Calculated properties

Crystal & Space group & Case & Functional & Formation enthalpy [eV per atom] & measured \\
\hline
ScHICl & Cmc2₁, #36 & - & HSE06+D3 & -1.51 & - \\
Li2Mg4Hf9N14 & P-3m1 & - & r2SCAN+rVV10 & -1.76 & - \\
chalcopyrite silver aluminium sulfide & - & - & HSE06+D3 & -0.88 & - \\
LaAgO₂ & R3̄m, #166 & - & DFT-r2SCAN & -2.37 & - \\
LaAuSn₃ & I4mm, #107 & - & DFT-r2SCAN & -0.43 & - \\
elpasolite Rb₂NaInF₆ & - & - & DFT-r2SCAN & -3.02 & - \\
LiSr₂Sn₃ & Cmcm, #63 & - & r2SCAN+rVV10 & -0.61 & - \\
Rb₂Na₅CaH₄ & P4/mmm, #123 & - & DFT-r2SCAN & -0.22 & - \\
niobium gallium carbide MAX phase & P6₃/mmc, #194 & - & DFT-r2SCAN & -0.60 & - \\
Tl2BiF7 & Cm & - & DFT-r2SCAN & -2.24 & - \\
Ni₂CuBe₂Si & P3̄m1, #164 & - & DFT-r2SCAN & -0.36 & - \\
Sr2BiSbO6 & P21/c & - & DFT-HSE06 & -2.04 & - \\
Tl₂I₄O₃ & P1̄, #2 & - & r2SCAN+rVV10 & -0.45 & - \\
Y₃Ag₃Hg₂ & P6̄2m, #189 & - & r2SCAN+rVV10 & -0.34 & - \\
LaAgAl₄Ge₂ & R3̄m, #166 & - & DFT-r2SCAN & -0.36 & - \\
2H-molybdenum disulphide & P6₃/mmc, #194 & - & vdW-DF-cx & -0.97 & formation enthalpy -275.7 kJ/mol (hexagonal, 298 K) \\
NH₄In₂Br₃ & P2, #3 & - & DFT-r2SCAN & -0.63 & - \\
HfTi2Ta2Sb & P4/mmm & - & DFT-r2SCAN & -0.18 & - \\
LiClF₂ & I4̄2d, #122 & - & r2SCAN+rVV10 & -1.78 & - \\
Mo₂ReP₃ & P6̄2m, #189 & - & DFT-r2SCAN & -0.56 & - \\
Y₂PI₂ & R3̄m, #166 & - & r2SCAN+rVV10 & -1.77 & - \\
LiMg₂Ag & Fm3̄m, #225 & - & DFT-r2SCAN & -0.19 & - \\
K₂MoS₂ & R3̄, #148 & - & DFT-r2SCAN & -0.85 & - \\
SrZnGeO4 & I-4 & - & DFT-PBEsol & -2.08 & - \\
CsBiO₂ & P4mm, #99 & - & DFT-r2SCAN & -1.21 & - \\
Ba2GaSbS5 & Pnma & - & r2SCAN+rVV10 & -1.53 & - \\
V2BeC2 & P-3m1 & - & DFT-r2SCAN & -0.47 & - \\
Sr3Cu2Sc2O5S2 & I4/mmm & - & DFT-r2SCAN & -2.65 & - \\
Rh₂TiSn & Fm3̄m, #225 & - & DFT-r2SCAN & -0.70 & - \\
Ca₂H₂Te₃ & C2/m, #12 & NSP calculation & r2SCAN+rVV10 & -0.90 & - \\
KYI₃ & P6₃22, #182 & - & r2SCAN+rVV10 & -1.49 & - \\
MgZrN₂ & I4₁/amd, #141 & - & DFT-r2SCAN & -1.61 & - \\